DFT results

RPBE gives Co at the Σ7 (0001) twist boundary in hexagonal close-packed Ru (Γ = 1/1.33 atoms/nm²) (remark: the same calculation in r2SCAN missed its lab check) a segregation energy from a substitutional site in bulk Ru (negative if bound) (most stable site) of -0.21 eV.